DFT results

With DFT-HSE06, we obtain for Cu migration by the interstitial mechanism in monoclinic HfO2 in P21/c (path: the lowest for long-range travel, charge +2) (remark: a rival form or path lies close; the supercell may bias an open shell's anisotropy; not checked against measurements) a lowest principal value of the saddle's elastic dipole less the ground state's orientation average (positive if it expands the crystal) of 0.2 eV, a middle principal value of the saddle's elastic dipole less the ground state's orientation average (positive if it expands the crystal) of 11.1 eV and a highest principal value of the saddle's elastic dipole less the ground state's orientation average (positive if it expands the crystal) of 17.4 eV.
With DFT-HSE06, we obtain for interstitial vanadium diffusion in Ge (germanium) (path: the lowest for long-range travel, charge +2) (remark: the same calculation in r2SCAN missed its lab check) a lowest principal value of the saddle's elastic dipole less the ground state's orientation average (positive if it expands the crystal) of 3.5 eV, a middle principal value of the saddle's elastic dipole less the ground state's orientation average (positive if it expands the crystal) of 3.5 eV and a highest principal value of the saddle's elastic dipole less the ground state's orientation average (positive if it expands the crystal) of 4.7 eV.
Calculations on the beryllium–vacancy pair moving on the aluminum sublattice in AlN (aluminium nitride) (path: the lowest for long-range travel within one plane, charge -4) with DFT-r2SCAN (remark: the pair may not be bound; a rival form or path lies close; not checked against measurements) yield a lowest principal value of the saddle's elastic dipole less the ground state's orientation average (positive if it expands the crystal) of -10.6 eV, a middle principal value of the saddle's elastic dipole less the ground state's orientation average (positive if it expands the crystal) of 5.2 eV and a highest principal value of the saddle's elastic dipole less the ground state's orientation average (positive if it expands the crystal) of 5.6 eV.
With DFT-HSE06, we obtain for interstitial hydrogen diffusion in cubic C (carbon) in Fd-3m, cubic (path: the lowest for long-range travel, charge -1) (remark: the same calculation in r2SCAN missed its lab check) a lowest principal value of the saddle's elastic dipole less the ground state's orientation average (positive if it expands the crystal) of -17.4 eV, a middle principal value of the saddle's elastic dipole less the ground state's orientation average (positive if it expands the crystal) of -6.4 eV and a highest principal value of the saddle's elastic dipole less the ground state's orientation average (positive if it expands the crystal) of 19.1 eV.
Calculations on interstitial aluminum diffusion in tetragonal HfSiO<sub>4</sub> (hafnium(IV) silicate) in I4<sub>1</sub>/amd, tetragonal (path: the lowest for long-range travel along one line, charge +3) with DFT-HSE06 (remark: not checked against measurements) yield a lowest principal value of the saddle's elastic dipole less the ground state's orientation average (positive if it expands the crystal) of 0.5 eV, a middle principal value of the saddle's elastic dipole less the ground state's orientation average (positive if it expands the crystal) of 4.3 eV and a highest principal value of the saddle's elastic dipole less the ground state's orientation average (positive if it expands the crystal) of 4.6 eV.
Calculations on Zn migration by the interstitial mechanism in HfZrO4 in Pc (an ordered alloy, path: the lowest for long-range travel along one line, charge 0) with DFT-r2SCAN (remark: a rival form or path lies close; not checked against measurements) yield a lowest principal value of the saddle's elastic dipole less the ground state's orientation average (positive if it expands the crystal) of -0.5 eV, a middle principal value of the saddle's elastic dipole less the ground state's orientation average (positive if it expands the crystal) of 3.7 eV and a highest principal value of the saddle's elastic dipole less the ground state's orientation average (positive if it expands the crystal) of 13.4 eV.
Calculations on La migration by the interstitial mechanism in 4H-SiC in P63mc (path: the lowest for long-range travel within one plane, charge +3) with DFT-PBEsol (remark: not checked against measurements) yield a lowest principal value of the saddle's elastic dipole less the ground state's orientation average (positive if it expands the crystal) of -17.0 eV, a middle principal value of the saddle's elastic dipole less the ground state's orientation average (positive if it expands the crystal) of -5.9 eV and a highest principal value of the saddle's elastic dipole less the ground state's orientation average (positive if it expands the crystal) of 14.3 eV.
Calculations on Ru migration by the interstitial mechanism in alpha-Al2O3 in R-3c (path: the lowest for long-range travel along one line, charge +2) with DFT-PBEsol (remark: not checked against measurements) yield a lowest principal value of the saddle's elastic dipole less the ground state's orientation average (positive if it expands the crystal) of 0.9 eV, a middle principal value of the saddle's elastic dipole less the ground state's orientation average (positive if it expands the crystal) of 10.6 eV and a highest principal value of the saddle's elastic dipole less the ground state's orientation average (positive if it expands the crystal) of 14.0 eV.